crystal & system & theory & E_strained − E_unstrained [meV per atom] & average in-plane stress (tensile positive) [GPa] \\
\hline
WC-type MoN & -3% biaxial strain in the (10-10) plane & SevenNet-0 (machine-learned potential) & 27.56 & -14.08 \\